First-principles data

[MACE-MPA-0 (machine-learned potential)] Ba₄Ge₂Se₄Te₃S (#6): highest Γ-point phonon frequency of the simulation cell = 354.8 cm-1, ΔH_mix relative to Ba₂GeSe₂Te₂ (P21/m) and Ba₂GeSe₂S₂ (P21/m) = 5.557 meV per atom
[SevenNet-l3i5+D3(BJ) (machine-learned potential)] Ag₂Bi₂TeSCl₄ (#38): highest Γ-point phonon frequency of the simulation cell = 317.8 cm-1
[PBE+D3] Li₂CdCl₄ (#227): highest Γ-point phonon frequency of the simulation cell = 366.7 cm-1, Poisson's ratio (Voigt–Reuss–Hill average) = 0.371, isotropic aggregate VP = 3.944 km s⁻¹, transverse elastic wave velocity in the polycrystal = 1.788 km s⁻¹, Debye temperature from elastic constants = 215.5 K
[GFN1-xTB (tight binding)] Al₃GaP₄ (#215): highest Γ-point phonon frequency of the simulation cell = 369.1 cm-1, ΔH_mix relative to GaP (F4̄3m) and AlP (F4̄3m) = -35.36 meV per atom